Simulation summary

Formula, Space group, Case, Method, Remark, Result
Hg₃ZnSeTe₃, #160, -, HSE, -, theoretical gap between filled and empty levels 0.000 eV
SrAuZn₂Sn(1 0 0), #107, slab thickness = 6.7 Å, HSE, -, density of states within about 0.2 eV of the Fermi level 0.419 states/eV per atom
ZrTi₃CrC₅, #160, "v(C)[0] defect (site 5 of 5), 40-atom cell, μi = μi(pure element)", r²SCAN, -, formation energy -1.1 eV
Cd₄HgSeTe₄, #8, -, DFT-LDA, doubtful: it includes the strain energy of another functional's geometry, formation energy -0.3 eV/atom
Pt3Ag, R-3m, "(11-20) surface, 5.5 Å film", HSE, -, density of states within about 0.2 eV of the Fermi level 0.661 states/eV per atom
Ca₂Ir₄Ga₃Sn, #115, -, r²SCAN, -, lattice constant a 4.284 Å; lattice constant c 10.35 Å
In₂GaP₃, #25, "v(Ga)[0] defect, 24-atom cell, μi = μi(pure element)", GGA-PBEsol, doubtful, formation energy 4.2 eV
HfTiCu, -, "(110) film, ca. 11 Å thick, outermost copper exchanged for gold", r²SCAN, -, magnetic moment 0.3 μB/atom